{"formula": "LaSbSc", "sg": "I4/mmm", "xc": "PET-OMat-S (machine-learned potential)", "V/N [Å³/atom]": 28.9}
{"formula": "beryllium diphosphide", "sg": "P21/c", "case": "biaxially strained by +0.5% in the (010) plane", "xc": "r2SCAN", "orientationally averaged effective hole mass (harmonic average) [mₑ]": 0.432, "ΔE vs. the undeformed cell [meV atom⁻¹]": 0.469, "mean in-plane normal stress in the tension-positive convention [GPa]": 0.993}
{"formula": "thortveitite-type indium germanate", "case": "strained +1.5% in shear between [001] and [010]", "xc": "r2SCAN", "orientationally averaged effective hole mass (harmonic average) [mₑ]": 1.358, "ΔE vs. the undeformed cell [meV atom⁻¹]": 0.612, "σ_shear [GPa]": 1.006}
{"formula": "Ag3Bi2Na3", "sg": "R-3m", "xc": "GW (G0W0 from r2SCAN)", "calculated energy gap [eV]": 0.48}
{"formula": "GdGePt3", "sg": "P4mm", "xc": "HSE06", "net magnetization [μ_B/atom]": 1.44}
{"formula": "Cu4AlInS6", "sg": "Cm", "case": "-2% uniaxial strain along [001]", "xc": "PBEsol", "V/N [Å³/atom]": 18.4}
{"formula": "ordered LaP0.2Sb0.8", "sg": "I4/mmm", "case": "biaxially strained by +1.2% in the (001) plane", "xc": "r2SCAN", "calculated energy gap [eV]": 0.00}
{"formula": "AlCo3Pt", "sg": "Imm2", "case": "fixed PtCu3Al cell", "xc": "r2SCAN", "aggregate compressional wave velocity VP [km/s]": 4.825, "speed of sound (shear waves, polycrystal) [km/s]": 2.377, "θD from elastic constants [K]": 340.3}
{"formula": "N2S7", "sg": "P-1", "xc": "SG4", "remark": "doubtful", "conduction-band effective mass [mₑ]": 1.64}
{"formula": "aluminum tetraoxycarbide", "sg": "Cmc21", "case": "-1% uniaxial strain parallel to [100]", "xc": "r2SCANh", "calculated minimum direct band gap [eV]": 5.225, "median optical transition energy [eV]": 10.59}
{"formula": "Co6Ge6Ti", "sg": "P6/mmm", "xc": "PBEsol+DMFT", "maximum dynamically screened moment of a d shell in the paramagnetic state [μ_B]": 0.380, "maximum short-time (τ = 0) d-shell moment [μ_B]": 1.643, "mass enhancement m*/m": 1.353}
{"formula": "Lu4Pd5In", "sg": "P4/mmm", "xc": "r2SCAN+SOC", "ΔHf [eV atom⁻¹]": -0.88}
{"formula": "rock-salt ZnO", "sg": "Fm-3m", "xc": "TASK", "remark": "doubtful", "orientationally averaged effective hole mass (harmonic average) [mₑ]": 0.795, "experiment": "ZnO (wurtzite, P63mc): hole mass 0.59 m_e (single value)"}
{"formula": "AsIn4N2P", "sg": "P3m1", "xc": "PBEsol", "ΔHf [eV atom⁻¹]": 0.09}
{"formula": "Au5Ni", "sg": "P2/m", "xc": "PBEsol", "average distance from the Ni site to its 12 nearest neighbors [Å]": 2.812}
{"formula": "C18H12Br4", "sg": "P-1", "case": "at p = 2 GPa", "xc": "r2SCAN+D3(BJ)", "softest optical mode frequency at q = 0 (negative if unstable) [1/cm]": 43.28}
{"formula": "Rh2O3(II)-type iron(III) oxide", "xc": "r2SCAN-L", "calculated energy gap [eV]": 0.00, "experiment": "Fe2O3 (hematite, R-3c): band gap 2.2 eV (direct)"}
{"formula": "Al2N8Sc3Y3", "sg": "R3m", "xc": "HSE06", "calculated energy gap [eV]": 1.06}
{"formula": "C4MgN8Sn3", "sg": "R-3m", "xc": "HSE06", "calculated energy gap [eV]": 1.37}
{"formula": "C6Ge6Si3Sn", "sg": "Pm", "case": "biaxially strained by +2% in the (001) plane", "xc": "PET-OMat-S (machine-learned potential)", "V/N [Å³/atom]": 14.8}
{"formula": "SrPb2Te3", "sg": "Immm", "xc": "GW (G0W0 from HSE06)", "calculated minimum direct band gap [eV]": 1.896}
{"formula": "TaMoIr2Co4", "sg": "Cmmm", "case": "-0.75% uniaxial strain along [001]", "xc": "r2SCAN", "average DOS within approximately ±0.2 eV of the Fermi level [states/eV per atom]": 0.448, "DOS spin polarization near EF [%]": -35.89, "maximum spin magnetic moment on a single atom [μ_B]": 0.831}
{"formula": "Cu4Ni2Pt", "sg": "P-1", "xc": "PBEsol", "average DOS within approximately ±0.2 eV of the Fermi level [states/eV per atom]": 0.741}
{"formula": "BaRhSi", "sg": "P213", "xc": "OFR2", "average DOS within approximately ±0.4 eV of the Fermi level [states/eV per atom]": 0.692}